Calculated properties

Al3Ru4W (No. 139) by LDA => V/N 13.3 Å^3/atom
Br4CsGeRb (No. 107) by evGW0@r2SCAN => calculated E_g^dir 2.447 eV